First-principles data

Calculations on MgSbO2Br (P21/m, no. 11) with HSE06 yield a calculated minimum direct band gap of 4.12 eV, a calculated Eg^SOC of 3.70 eV and a calculated SOC-corrected minimum direct gap of 4.06 eV.
Calculations on ScNiPdAu (I-4m2, no. 119) with r²SCAN yield a formation energy of -0.60 eV atom⁻¹.
With r²SCAN, we obtain for CeRuSiH (P4/nmm, no. 129) an ωp of 1.85 eV, a Fermi-surface rms average of vF of 2.15 ×10⁵ m/s, a product of electrical resistivity ρ and carrier mean free path λ of 33.9 ×10⁻¹⁶ Ω m², a minimum plasma energy ħω_p of 1.51 eV, a plasma frequency along the direction where it is highest of 2.00 eV and a figure of merit ρλ along the optimal transport axis of 28.9 ×10⁻¹⁶ Ω m².
With r²SCAN, we obtain for Y3GaOS (P21/m, no. 11) an elastic tensor component C11 of 104 GPa, an elastic tensor component C12 of 59.5 GPa, an elastic tensor component C13 of 33.7 GPa, an elastic tensor component C22 of 136 GPa, an elastic tensor component C23 of 32.0 GPa and an elastic tensor component C33 of 123 GPa.
With r²SCAN, we obtain for Na2Rh2US6 (C2/m, no. 12) an electric field gradient (EFG) Vzz at sodium nuclei of -0.78 ×10²¹ V/m², an EFG asymmetry (Na) of 0.30, an absolute value of the nuclear quadrupole coupling constant of sodium of 1.95 MHz, a highest pure quadrupole resonance frequency of sodium of 0.990 MHz, an electric field gradient (EFG) Vzz at rhodium nuclei of -0.96 ×10²¹ V/m² and an EFG asymmetry (Rh) of 0.25.
With r²SCAN, we obtain for Y4Ru3Pt (Pmmm, no. 47) an Y–Ru nearest-neighbor distance of 2.90 Å and an Y–Pt nearest-neighbor distance of 2.96 Å.
With r²SCAN+rVV10, we obtain for Zn2AsBr (I-42d, no. 122) a 4p-projected electron count per Br site in the occupied bands of 5.6 and a bromine 4p band centre (filled states only, valence band top at zero) of -3.63 eV.
With r²SCAN, we obtain for Ca3Ga3TaSi2O14 (P321, no. 150) an average QTAIM charge of Ca of 1.66 e, an average QTAIM charge of Ga of 1.99 e, an average QTAIM charge of Ta of 3.04 e, an average QTAIM charge of Si of 3.30 e and an average QTAIM charge of O of -1.47 e.
With r²SCAN, we obtain for TaCoRhCu (Pmmm) an avg. Bader vol. (Ta) of 12.6 Å³, an avg. Bader vol. (Co) of 12.2 Å³, an avg. Bader vol. (Rh) of 16.1 Å³ and an avg. Bader vol. (Cu) of 11.4 Å³.
With r²SCAN, we obtain for MnPd6Pt (Fm-3m, no. 225) a volume-specific absorption cross-section σ_abs/V of a small sphere in H₂O (400–700 nm) of 18 μm²/μm³ and a volume-specific absorption cross-section σ_abs/V of a small sphere in H₂O (700–1350 nm) of 3.1 μm²/μm³.
Calculations on MgAs4 (P41212, no. 92) with r²SCAN yield an average QTAIM charge of Mg of 1.62 e and an average QTAIM charge of As of -0.40 e.
Calculations on C6H10FNO4 (P-1) with r²SCAN+rVV10 yield an energy separation between the two highest valence bands of 0.01 eV.
Calculations on Mn2SeBr2 (R-3m, no. 166) with r²SCAN+rVV10 yield an E above hull of 14 meV atom⁻¹, a cohesive energy of 3.61 eV atom⁻¹ and a density of 4.89 g/cm3. Experimentally, Mn2SeBr2 (high-temperature phase) has a density of 4.59 g/cm³ (brownish form after heating to 100 C).
Calculations on Hf2Ru5B2As (P4/mbm, no. 127) with r²SCAN yield a real part ε1 of the complex permittivity for 633 nm light of 17 and an ε″(633 nm) of 22.
Calculations on Rb2SrPbF6 (Fm-3m, no. 225) with r²SCAN yield an average QTAIM charge of Rb of 0.92 e, an average QTAIM charge of Sr of 1.69 e, an average QTAIM charge of Pb of 1.58 e and an average QTAIM charge of F of -0.85 e.
Calculations on Li2BaPtCl8 (P-1, no. 2) with r²SCAN+rVV10 yield an electric field gradient (EFG) Vzz at lithium nuclei of 0.122 ×10²¹ V/m², an EFG asymmetry (Li) of 0.56, an absolute value of the nuclear quadrupole coupling constant of lithium of 0.118 MHz, a highest pure quadrupole resonance frequency of lithium of 0.062 MHz, an electric field gradient (EFG) Vzz at barium nuclei of -12.6 ×10²¹ V/m² and an EFG asymmetry (Ba) of 0.31.
With r²SCAN, we obtain for Ba2YTaO6 (C2/m, no. 12) an electric field gradient (EFG) Vzz at tantalum nuclei of 0.63 ×10²¹ V/m², an EFG asymmetry (Ta) of 0.75, an absolute value of the nuclear quadrupole coupling constant of tantalum of 48.4 MHz and a highest pure quadrupole resonance frequency of tantalum of 9.76 MHz.
Calculations on BiMgAtO6 (P312, no. 149) with HSE06 yield a calculated band gap of 1.15 eV.
With r²SCAN, we obtain for Mn6NiRh5 (Immm, no. 71) a Mn 3d partial density of states at the Fermi level per eV per Mn atom of 0.41, a Ni 3d partial density of states at the Fermi level per eV per Ni atom of 0.14 and a Rh 4d partial density of states at the Fermi level per eV per Rh atom of 0.67.
With r²SCAN+rVV10, we obtain for AuBS2 (C2/c, no. 15) an E above hull of 74 meV atom⁻¹, a cohesive energy of 4.33 eV atom⁻¹, a density of 5.45 g/cm3 and a formation energy E_f calculated with spin–orbit coupling (SOC) of -0.253 eV atom⁻¹.
Calculations on Zr4Zn2S (C2/m, no. 12) with r²SCAN yield an average QTAIM charge of Zr of 1.19 e, an average QTAIM charge of Zn of -1.47 e and an average QTAIM charge of S of -1.84 e.
With r²SCAN+rVV10 shifted to the HSE06 gap, we obtain for GeS (R3m, no. 160) a calculated absorption edge offset above Eg of 0.15 eV, a direct optical absorption onset E_onset at 10 μm⁻¹ of 1.51 eV, a direct contribution to the absorption coefficient at 589 nm of 33 per μm and an ideal solar conversion efficiency of a 0.5 micron thick PV cell without phonon-assisted absorption of 17.8 %.
Calculations on WPt9Cu2 (P4/mmm, no. 123) with r²SCAN yield an average QTAIM charge of W of 1.46 e, an average QTAIM charge of Pt of -0.27 e and an average QTAIM charge of Cu of 0.47 e.
With r²SCAN shifted to the HSE06 gap, we obtain for Ag2Se2O7 (C2/m) a zero-frequency electronic refractive index of 1.98, a high-frequency dielectric constant of 3.94, a refractive index at 589 nm of 2.10, a Δn(λ → ∞) of 0.095, an optical birefringence at 589 nm of 0.146 and a direct optical absorption onset E_onset at 1 μm⁻¹ of 2.66 eV.
With r²SCAN+rVV10, we obtain for CsRbAgBi (Ama2, no. 40) an energy separation between the two highest valence bands of 0.00 eV.
Calculations on ScMgSb (P4/nmm, no. 129) with r²SCAN yield a formation energy of -0.66 eV atom⁻¹.
Calculations on Sr2FeNpO6 (P21/c, no. 14) with r²SCAN+U shifted to the HSE06 gap yield a refractive index n for 589 nm light polarised almost normal to the a–b plane of 2.29, a n(589 nm) at 4° from the a axis of 2.46 and a refractive index nb at 589 nm of 2.47.
Calculations on Y4CoAu (P-1, no. 2) with r²SCAN yield an average QTAIM charge of Y of 1.25 e, an average QTAIM charge of Co of -2.35 e and an average QTAIM charge of Au of -2.64 e.
With r²SCAN+rVV10, we obtain for C14H9Cu2N5S2 (P-1, no. 2) an electron effective mass m* of 11.00 m_0.
Calculations on Ti7Bi4 (C2/m) with r²SCAN yield a formation energy of -0.20 eV atom⁻¹.
With r²SCAN, we obtain for Ag12ZnAl3 (P4/mmm, no. 123) a calculated band gap of 0.00 eV.
With r²SCAN+U, we obtain for BaDy2MnO5 (Pnma) (remark: 4f levels left out; 4f moments left out) a bandgap pressure coefficient αP of -28.2 meV/GPa, a calculated V(dE_g/dV) of 3.78 eV, a calculated rate of change of the minimum vertical gap with the natural logarithm of volume of 3.82 eV, a d ln M/d ln V of 0.04 and a B of 134 GPa.